r2SCAN predicts that a (10-10) slab of CoSn (P63/mmc, No. 194) (film thickness 10.0 Å) has a surface formation energy of 1.38 J m-2. SevenNet-0 (machine-learned potential) gives a (0 0 1) slab of YbPtGe (Pnma, No. 62) (film thickness 7.4 Å) a surface formation energy of 1.07 J m-2. PBEsol predicts that a (11-20) slab of SrFeO6I (P312, No. 149) (film thickness 7.8 Å) (remark: not the ground state; doubtful: the cell isn't fully relaxed) has a surface formation energy of 0.48 J m-2. r2SCAN predicts that a (1 1 0) slab of Ta2SnO6 (C2/m, No. 12) (film thickness 3.5 Å) (remark: doubtful: the cell's symmetry or starting geometry may have kept it from a lower structure) has a surface formation energy of 0.70 J m-2. r2SCAN+rVV10+SOC predicts that a (11-20) slab of MgZn4S4Te (R3m, No. 160) (film thickness 3.9 Å) (remark: doubtful: it includes the strain energy of another functional's geometry) has a surface formation energy of 0.44 J m-2. r2SCAN+SOC predicts that the (100) surface of Ga2Sn2Bi (P4/mbm) (8.6 Å film) has a surface formation energy of 0.35 J m-2. AM05 gives a (1 1 0) slab of YScN2 (I41/amd, No. 141) (film thickness 6.6 Å) (remark: doubtful: it includes the strain energy of another functional's geometry) a surface formation energy of 2.17 J m-2. r2SCAN predicts that a (11-20) slab of Cd2Hg2STe3 (R3m, No. 160) (film thickness 9.0 Å) has a surface formation energy of 0.16 J m-2. HSE06 predicts that a (1 1 0) slab of Mg4RhNi (P4/mmm, No. 123) (film thickness 11.0 Å) (remark: doubtful: it includes the strain energy of another functional's geometry) has a surface formation energy of 1.26 J m-2. MS-B86bl gives a (1 1 0) slab of Rb2AgRhCl6 (Fm-3m, No. 225) (film thickness 7.0 Å) (remark: doubtful: it includes the strain energy of another functional's geometry) a surface formation energy of 0.15 J m-2. HISS+SOC gives a (1 0 0) slab of LaIr2SnSb (P4/nmm, No. 129) (film thickness 4.4 Å) (remark: doubtful: it includes the strain energy of another functional's geometry) a surface formation energy of 1.05 J m-2. PBEsol gives a (1 1 0) slab of RhNi4 (I4/mmm, No. 139) (film thickness 3.6 Å) a surface formation energy of 2.57 J m-2.